formula; system; method; remark; ETS − E_gas for permeation (TS: highest point of the easiest path through the glass, gas: free-gas reference state) [eV]; energy barrier for diffusion along the easiest path through the glass (highest point minus lowest-energy site) [eV]
low-density amorphous SiO2; one Cl2 molecule, at one supercell's bottleneck, ringed by 8 Si and 8 O atoms and centred 2.86 Å from the nearest atom of the empty host, with a closest Cl–O contact of 2.93 Å; r2SCAN on r2SCAN+rVV10 geometries; "not checked against measurements; the glass is a bond-switching model"; 0.18; 0.38